[DFT-r2SCAN] tetragonal CdFe3 (#132): mean surface energy of the equilibrium shape = 1.11 J/m², share of the equilibrium shape on its main form of face = 66 %, flatness of the equilibrium shape = 1, elongation of the equilibrium shape = 1.51, sphericity of the equilibrium shape = 0.87, formation energy of a 5 nm particle = 0.317 eV per atom
[r2SCAN+rVV10] TiS2 (C2/m) (remark: with most of the surface rearranged): mean surface energy of the equilibrium shape = 0.45 J/m², share of the equilibrium shape on its main form of face = 51 %, flatness of the equilibrium shape = 1.82
[DFT-r2SCAN] orthorhombic SnNi2Co15 (#63): mean surface energy of the equilibrium shape = 0.90 J/m², share of the equilibrium shape on its main form of face = 73 %, elongation of the equilibrium shape = 1.01
[DFT-r2SCAN] Co7AsP3 (I4/mmm): mean surface energy of the equilibrium shape = 0.85 J/m², share of the equilibrium shape on its main form of face = 72 %, flatness of the equilibrium shape = 5.29, elongation of the equilibrium shape = 1, sphericity of the equilibrium shape = 0.61, formation energy of a 5 nm particle = -0.241 eV per atom